In₄AlGa₃N₈ (space group Pm) by r²SCAN+rVV10 (remark: doubtful: it includes the strain energy of another functional's geometry) => mixing enthalpy with respect to Pm InGaN₂ and Pm InAlN₂ -3.607 meV/atom